* Sr4CrMoO8 in C2/m, No. 12, 300 K: r2SCAN+U upper cut-off frequency enclosing 50% of the integrated spectral thermal conductivity κ(ω) 70 1/cm, upper cut-off frequency enclosing 90% of the integrated spectral thermal conductivity κ(ω) 338 1/cm
* MnCr(PO4)2 in P21/m, at 600 K: r2SCAN+U upper cut-off frequency enclosing 50% of the integrated spectral thermal conductivity κ(ω) 70 1/cm, upper cut-off frequency enclosing 90% of the integrated spectral thermal conductivity κ(ω) 185 1/cm
* Y2ZnTiO6 in R3, No. 146, 600 K: r2SCAN meta-GGA upper cut-off frequency enclosing 50% of the integrated spectral thermal conductivity κ(ω) 62 1/cm, upper cut-off frequency enclosing 90% of the integrated spectral thermal conductivity κ(ω) 161 1/cm
* Ba6ZnRu2O12 in C2/m, No. 12, 600 K: r2SCAN meta-GGA upper cut-off frequency enclosing 50% of the integrated spectral thermal conductivity κ(ω) 48 1/cm, upper cut-off frequency enclosing 90% of the integrated spectral thermal conductivity κ(ω) 156 1/cm
* Zn(IO3)2 in P21, at 300 K: r2SCAN meta-GGA upper cut-off frequency enclosing 50% of the integrated spectral thermal conductivity κ(ω) 39 1/cm, upper cut-off frequency enclosing 90% of the integrated spectral thermal conductivity κ(ω) 112 1/cm
* Sr3P6O6N8 in P-3, No. 147, 600 K: r2SCAN meta-GGA upper cut-off frequency enclosing 50% of the integrated spectral thermal conductivity κ(ω) 82 1/cm, upper cut-off frequency enclosing 90% of the integrated spectral thermal conductivity κ(ω) 658 1/cm
* HfMoO4 in C2/m, at 300 K: r2SCAN+U upper cut-off frequency enclosing 50% of the integrated spectral thermal conductivity κ(ω) 83 1/cm, upper cut-off frequency enclosing 90% of the integrated spectral thermal conductivity κ(ω) 242 1/cm
* ordered Ba0.25Sr0.5Ca0.25Te in P2/m, No. 10, 300 K: r2SCAN+rVV10 upper cut-off frequency enclosing 50% of the integrated spectral thermal conductivity κ(ω) 44 1/cm, upper cut-off frequency enclosing 90% of the integrated spectral thermal conductivity κ(ω) 88 1/cm
* KV5S8 in Cm, No. 8, 600 K: r2SCAN meta-GGA upper cut-off frequency enclosing 50% of the integrated spectral thermal conductivity κ(ω) 56 1/cm, upper cut-off frequency enclosing 90% of the integrated spectral thermal conductivity κ(ω) 158 1/cm
* NaTiSi2O6 in P-1, at 600 K: r2SCAN+U upper cut-off frequency enclosing 50% of the integrated spectral thermal conductivity κ(ω) 89 1/cm, upper cut-off frequency enclosing 90% of the integrated spectral thermal conductivity κ(ω) 511 1/cm
* ZrSnO4 in I-4m2, No. 119, 600 K: r2SCAN meta-GGA upper cut-off frequency enclosing 50% of the integrated spectral thermal conductivity κ(ω) 88 1/cm, upper cut-off frequency enclosing 90% of the integrated spectral thermal conductivity κ(ω) 270 1/cm
* Sr5Br8Cl2 in P4/n, at 300 K: r2SCAN+rVV10 upper cut-off frequency enclosing 50% of the integrated spectral thermal conductivity κ(ω) 30 1/cm, upper cut-off frequency enclosing 90% of the integrated spectral thermal conductivity κ(ω) 94 1/cm
* Mg2GeO4 (magnesium orthogermanate) in Pnma, No. 62, 600 K: r2SCAN meta-GGA upper cut-off frequency enclosing 50% of the integrated spectral thermal conductivity κ(ω) 88 1/cm, upper cut-off frequency enclosing 90% of the integrated spectral thermal conductivity κ(ω) 204 1/cm
* ZnAs2 in P21/c, at 300 K: r2SCAN meta-GGA upper cut-off frequency enclosing 50% of the integrated spectral thermal conductivity κ(ω) 37 1/cm, upper cut-off frequency enclosing 90% of the integrated spectral thermal conductivity κ(ω) 80 1/cm
* BaCaMgSbP in Cmc21, No. 36, 300 K: r2SCAN+rVV10 upper cut-off frequency enclosing 50% of the integrated spectral thermal conductivity κ(ω) 40 1/cm, upper cut-off frequency enclosing 90% of the integrated spectral thermal conductivity κ(ω) 136 1/cm
* CoBO3 in R-3c, No. 167, 300 K: r2SCAN+U upper cut-off frequency enclosing 50% of the integrated spectral thermal conductivity κ(ω) 146 1/cm, upper cut-off frequency enclosing 90% of the integrated spectral thermal conductivity κ(ω) 317 1/cm
* NbOBr2 (niobium oxide dibromide) in C2, No. 5, 600 K: r2SCAN+rVV10 upper cut-off frequency enclosing 50% of the integrated spectral thermal conductivity κ(ω) 64 1/cm, upper cut-off frequency enclosing 90% of the integrated spectral thermal conductivity κ(ω) 657 1/cm
* TiFeIrAl in F-43m, at 600 K: r2SCAN meta-GGA upper cut-off frequency enclosing 50% of the integrated spectral thermal conductivity κ(ω) 95 1/cm, upper cut-off frequency enclosing 90% of the integrated spectral thermal conductivity κ(ω) 279 1/cm
* Sr3EuRhO6 in R-3c, at 300 K: r2SCAN meta-GGA upper cut-off frequency enclosing 50% of the integrated spectral thermal conductivity κ(ω) 64 1/cm, upper cut-off frequency enclosing 90% of the integrated spectral thermal conductivity κ(ω) 163 1/cm
* D019 WIr3 in P63/mmc, No. 194, 300 K: r2SCAN meta-GGA upper cut-off frequency enclosing 50% of the integrated spectral thermal conductivity κ(ω) 127 1/cm, upper cut-off frequency enclosing 90% of the integrated spectral thermal conductivity κ(ω) 164 1/cm
* MgAl2VO6 in P1, No. 1, 300 K: r2SCAN+U upper cut-off frequency enclosing 50% of the integrated spectral thermal conductivity κ(ω) 115 1/cm, upper cut-off frequency enclosing 90% of the integrated spectral thermal conductivity κ(ω) 255 1/cm
* Ba2MgH6 in P-3m1, No. 164, 300 K: r2SCAN meta-GGA upper cut-off frequency enclosing 50% of the integrated spectral thermal conductivity κ(ω) 57 1/cm, upper cut-off frequency enclosing 90% of the integrated spectral thermal conductivity κ(ω) 99 1/cm
* CsAlSiO4 in Pna21, at 300 K: r2SCAN meta-GGA upper cut-off frequency enclosing 50% of the integrated spectral thermal conductivity κ(ω) 164 1/cm, upper cut-off frequency enclosing 90% of the integrated spectral thermal conductivity κ(ω) 512 1/cm
* CaMgSi in Pnma, at 300 K: r2SCAN meta-GGA upper cut-off frequency enclosing 50% of the integrated spectral thermal conductivity κ(ω) 89 1/cm, upper cut-off frequency enclosing 90% of the integrated spectral thermal conductivity κ(ω) 201 1/cm